First-principles data

| Compound | Space group | Functional | Volume [Å^3/atom] |
|---|---|---|---|
| TaMoRu3Pt3 intermetallic | P-6m2 | rev-vdW-DF2 | 15 |
| hexagonal Ti$_3$InN$_2$ | P6$_3$/mmc, No. 194 | r2SCAN+D3(BJ) | 12 |